LDA predicts that NiCu2 (No. 139) (at the lattice parameters of PdCu2) has a density of states within about 0.2 eV of the Fermi level of 0.555 states/eV per atom and a mean Fermi velocity of 4.431 10⁵ m/s. r²SCAN+rVV10 gives ZnGa2 (Fm-3m) (remark: doubtful) a density of states within about 0.2 eV of the Fermi level of 0.318 states/eV per atom and a mean Fermi velocity of 13.37 10⁵ m/s. r2SCAN predicts that ordered Ta0.6Nb0.4 (No. 166) has a density of states within about 0.2 eV of the Fermi level of 1.258 states/eV per atom. r2SCAN gives In2AlNSb2 (No. 156) a density of states within about 0.2 eV of the Fermi level of 0.165 states/eV per atom, a Drude plasma energy (mean over directions) of 2.074 eV, a Drude plasma energy (in the basal plane) of 2.233 eV, a Drude plasma energy (along c) of 1.712 eV, a resistivity times mean free path, ρλ (mean over directions) of 63.81 10⁻¹⁶ Ω m² and a resistivity times mean free path, ρλ (in the basal plane) of 56.59 10⁻¹⁶ Ω m². WC predicts that Hf2NbRu2Cu (No. 99) has a density of states within about 0.2 eV of the Fermi level of 0.449 states/eV per atom. MS1 gives MoRu2Ni (P-6m2) a density of states within about 0.2 eV of the Fermi level of 1.215 states/eV per atom and a mean Fermi velocity of 3.274 10⁵ m/s. r²SCAN+SOC predicts that In2B3P2Sb3 (No. 44) (at the lattice parameters of In2B3As2Sb3) has a density of states within about 0.2 eV of the Fermi level of 0.173 states/eV per atom. AM05 predicts that AuAlS2 (No. 140) (at the lattice parameters of InAlS2) has a density of states within about 0.2 eV of the Fermi level of 0.183 states/eV per atom. MS-B86bl gives CaNiAuSi2 (I-4m2) a density of states within about 0.2 eV of the Fermi level of 0.506 states/eV per atom. LDA predicts that MnFe2Si (No. 225) has a density of states within about 0.2 eV of the Fermi level of 1.035 states/eV per atom, a mean Fermi velocity of 1.333 10⁵ m/s, a spin polarisation near the Fermi level of 95.37 % and a largest spin moment on one atom of 2.274 μB. r2SCAN gives HfCo2ZnGe2 (No. 164) a density of states within about 0.2 eV of the Fermi level of 0.692 states/eV per atom, a Drude plasma energy (mean over directions) of 3.724 eV, a Drude plasma energy (in the basal plane) of 3.683 eV, a Drude plasma energy (along c) of 3.805 eV, a resistivity times mean free path, ρλ (mean over directions) of 11.91 10⁻¹⁶ Ω m² and a resistivity times mean free path, ρλ (in the basal plane) of 12.23 10⁻¹⁶ Ω m². r2SCAN gives BaAg5 (No. 216) a density of states within about 0.2 eV of the Fermi level of 0.648 states/eV per atom. WC gives VIr5 (No. 123) (at the lattice parameters of VPt5) a density of states within about 0.2 eV of the Fermi level of 0.982 states/eV per atom. r2SCAN gives CaAs2 (No. 12) a density of states within about 0.2 eV of the Fermi level of 0.243 states/eV per atom and an energy relative to the P21/m structure of 110.1 meV/atom. LDA (VWN) gives Y2AgSn (No. 123) a density of states within about 0.2 eV of the Fermi level of 0.984 states/eV per atom and a mean Fermi velocity of 2.769 10⁵ m/s. r2SCAN gives La2NiZnSi2 (No. 25) (at the lattice parameters of Y2NiZnSi2) a density of states within about 0.2 eV of the Fermi level of 0.591 states/eV per atom, a Drude plasma energy (mean over directions) of 2.962 eV and a resistivity times mean free path, ρλ (mean over directions) of 19.78 10⁻¹⁶ Ω m². r2SCAN gives Au7Zn (No. 225) a density of states within about 0.2 eV of the Fermi level of 0.297 states/eV per atom. HSE06 predicts that RuNiCu4 (P4/mmm) has a density of states within about 0.2 eV of the Fermi level of 0.432 states/eV per atom, a shear modulus (Hill average) of 57.86 GPa, a Young's modulus (Hill average) of 156.1 GPa, an elastic constant C11 of 260.6 GPa, an elastic constant C12 of 138.9 GPa and an elastic constant C13 of 138.2 GPa. r2SCAN predicts that Co2C (No. 58) (under uniaxial strain of +1.2% in the [100] direction) has a density of states within about 0.2 eV of the Fermi level of 0.922 states/eV per atom, an energy relative to the unstrained cell of 0.892 meV/atom and a uniaxial stress, positive in tension of 2.677 GPa. PBEsol gives NiTi (P21/m) (+2% uniaxial strain along [100], other dimensions held) a density of states within about 0.2 eV of the Fermi level of 0.727 states/eV per atom, a mean Fermi velocity of 2.113 10⁵ m/s, an energy relative to the unstrained cell of 3.568 meV/atom and a uniaxial stress, positive in tension of 3.899 GPa. r²SCAN-L gives ZrIn2Ga (I4/mmm) (at 1.5 GPa) a density of states within about 0.2 eV of the Fermi level of 0.298 states/eV per atom and a mean Fermi velocity of 7.350 10⁵ m/s. rVV10 predicts that Y2ZnNi3 (R-3m) has a density of states within about 0.2 eV of the Fermi level of 0.704 states/eV per atom. r²SCAN+D3(BJ) gives BaGaSi (No. 187) (at the lattice parameters of BaCuSi) a density of states within about 0.2 eV of the Fermi level of 0.415 states/eV per atom, a mean Fermi velocity of 5.001 10⁵ m/s, a Drude plasma energy (mean over directions) of 3.574 eV, a Drude plasma energy (in the basal plane) of 4.088 eV, a Drude plasma energy (along c) of 2.217 eV and a resistivity times mean free path, ρλ (mean over directions) of 21.92 10⁻¹⁶ Ω m². WC gives Nb5Ru (No. 123) a density of states within about 0.2 eV of the Fermi level of 0.810 states/eV per atom.